At the PBEsol+U level, Sb$_{2}$TaVO$_{8}$ in #8 (remark: doubtful: it includes the strain energy of another functional's geometry) shows a mixing enthalpy with respect to Cmc21 SbVO$_{4}$ and Cmc21 SbTaO$_{4}$ of -7.524 meV/atom.